First-principles data

r2SCAN+U run on elpasolite CrKCs2F6 finished: Bader partial charge averaged over Cs sites = 0.92 e, Bader partial charge averaged over K sites = 0.89 e, Bader partial charge averaged over Cr sites = 2.05 e, Bader partial charge averaged over F sites = -0.80 e
r2SCAN+rVV10 run on francium lutetium telluride FrLuTe4 (P4/nbm) finished: Bader partial charge averaged over Fr sites = 0.78 e, Bader partial charge averaged over Lu sites = 1.78 e, Bader partial charge averaged over Te sites = -0.64 e
r2SCAN+U run on thallium actinium manganese oxide TlAcMn2O6 (Imm2) finished: Bader partial charge averaged over Tl sites = 1.37 e, Bader partial charge averaged over Mn sites = 1.84 e, Bader partial charge averaged over Ac sites = 2.30 e, Bader partial charge averaged over O sites = -1.23 e
r2SCAN meta-GGA run on calcium gold gallium germanide Ca2Au3GaGe4 (P-4m2) finished: Bader partial charge averaged over Ca sites = 1.46 e, Bader partial charge averaged over Au sites = -0.97 e, Bader partial charge averaged over Ga sites = 0.26 e, Bader partial charge averaged over Ge sites = -0.07 e